Simulation summary

- Cl-passivated Si(111), reaction GeH4(g) + Cl* → GeH3* + HCl(g) (exchange with a surface group; the two bonds swap partners) at a surface Si atom, 1.15 nm² surface cell: r2SCAN+rVV10 ZPE correction to the activation energy relative to the adsorbed state -0.04 eV, ZPE correction to the TS energy (relative to separated reactants) -0.03 eV, vibrational zero-point contribution to the adsorption energy ΔE_ads in the pre-reaction complex 0.01 eV, zero-point vibrational energy (ZPVE) correction to the energy of reaction, from separated reactants to separated products -0.01 eV
- hydroxylated (101) surface of α-cristobalite SiO2, 4.9 OH nm⁻², all single silanols, reaction La-O-H* + HfCl4 → La-O-HfCl3* + HCl (next cycle's ligand exchange; following O-H* + LaCp3 → O-La(C5H5)2* + CpH and then O-La(C5H5)2* + H2O → O-La(C5H5)(OH)* + CpH and then O-La(C5H5)(OH)* + H2O → O-La(OH)2* + CpH; the grafted La is bonded to two O and two OH of the surface), surface cell area 1.63 nm²: r2SCAN+rVV10 (remark: other bonds change too; the reference surface relaxed to a lower form) ZPE correction to the activation barrier, relative to the adsorbed state -0.13 eV, ZPE correction to the transition state energy, referenced to the separated reactants -0.07 eV, zero-point correction to ΔE_rxn, from the separated reactants to the separated products -0.10 eV